HfW₂TiO₈ [Pmmm], -2.4% (010) biaxial strain by DFT (r2SCAN) → maximum first-shell O–neighbour separation r_max 2.024 Å, strain component in the direction normal to (010) 1.026 %
ZnInAlO4 [Imma] by DFT (r2SCAN) → maximum first-shell O–neighbour separation r_max 2.158 Å